First-principles data

Compound  Symmetry  System  Functional  Remark  Result
rock-salt HfN  Fm-3m  (001) surface, 4.5 Å film  LDA  -  DOS within ~0.2 eV of EF 0.474 states/eV per atom
Cd(001)  I4/mmm  13.0 Å slab  r²SCAN  -  DOS within ~0.2 eV of EF 0.369 states/eV per atom
TiFe3Co2  Cmmm  -  AM05  doubtful  DOS within ~0.2 eV of EF 0.796 states/eV per atom; electron spin polarization in an energy window around EF -39.14 %; largest local magnetic moment (spin contribution) 2.380 Bohr magnetons
TiNbAlC(11-20)  P63mc  7.7 Å slab  GGA-PBE  -  DOS within ~0.2 eV of EF 0.634 states/eV per atom
B11 TiCu(001)  -  11.9 Å slab  GGA-PBEsol  -  DOS within ~0.2 eV of EF 1.169 states/eV per atom
Ti  P6/mmm  (11-20) surface, 11.3 Å film  GGA-PBEsol  -  DOS within ~0.2 eV of EF 1.415 states/eV per atom
bcc Cr  -  -  optB88-vdW  -  DOS within ~0.2 eV of EF 0.709 states/eV per atom; average Fermi velocity 5.426 10⁵ m/s
NiPt  -  (110) film, about 12 Å thick ({100} on the underlying cubic axes)  LDA  -  DOS within ~0.2 eV of EF 1.732 states/eV per atom; electron spin polarization in an energy window around EF -47.56 %; largest local magnetic moment (spin contribution) 0.776 Bohr magnetons
CoFe  Cmmm  (100) surface, 8.4 Å film  PBE+rVV10L  -  DOS within ~0.2 eV of EF 1.014 states/eV per atom; largest local magnetic moment (spin contribution) 2.876 Bohr magnetons
PdNb2S6  C2/m  sheet, 2 layers  PBE+D3(BJ)  -  DOS within ~0.2 eV of EF 0.167 states/eV per atom
Fe2CoNi(110)  Pmmm  6.1 Å slab  LDA  -  DOS within ~0.2 eV of EF 1.187 states/eV per atom; electron spin polarization in an energy window around EF -54.59 %; largest local magnetic moment (spin contribution) 2.729 Bohr magnetons
Li2AgCd  -  thin (100)-oriented layer, ~11 Å thick ({110} of the parent cubic lattice), outermost Ag replaced by Cu  GGA-PBE  doubtful  DOS within ~0.2 eV of EF 0.403 states/eV per atom
TiGeSi(010)  Fdd2  6.5 Å slab  vdW-DF-cx  -  DOS within ~0.2 eV of EF 0.995 states/eV per atom
CoNiGeSi  P21  (100) surface, 9.0 Å film  GGA-PBEsol  -  DOS within ~0.2 eV of EF 0.609 states/eV per atom
NiFe(11-20)  P-6m2  4.9 Å slab  GGA-PBEsol  -  DOS within ~0.2 eV of EF 1.065 states/eV per atom; electron spin polarization in an energy window around EF -59.67 %; largest local magnetic moment (spin contribution) 2.932 Bohr magnetons
CSi3  P3m1  (11-20) surface, 5.1 Å film  PBE+D3(BJ)  -  DOS within ~0.2 eV of EF 0.478 states/eV per atom
VW3Ge2Si6  C2/m  (100) surface, 7.9 Å film  GGA-PBEsol  -  DOS within ~0.2 eV of EF 0.635 states/eV per atom
fcc Zr(001)  -  9.1 Å slab  r²SCAN  -  DOS within ~0.2 eV of EF 1.977 states/eV per atom
NbRh  -  thin (110)-oriented layer, ≈8 Å thick, Rh → Co substitution at the outermost Rh sites  LDA  -  DOS within ~0.2 eV of EF 1.557 states/eV per atom; largest local magnetic moment (spin contribution) 0.000 Bohr magnetons
Sr2CuO4(001)  I4/mmm  12.1 Å slab  PBE+D3(BJ)  doubtful  DOS within ~0.2 eV of EF 0.457 states/eV per atom
NaIn  Pm-3m  -  LDA  -  DOS within ~0.2 eV of EF 0.522 states/eV per atom; average Fermi velocity 10.71 10⁵ m/s
AlB2-type TaB2(11-20)  P6/mmm  7.7 Å slab  GGA-PBEsol  -  DOS within ~0.2 eV of EF 0.238 states/eV per atom
3R-TaSe2  -  2D sheet, 2 monolayers  LDA  -  DOS within ~0.2 eV of EF 0.772 states/eV per atom
ThCd3  -  (0001) film, about 10 Å thick  GGA-PBEsol  -  DOS within ~0.2 eV of EF 0.691 states/eV per atom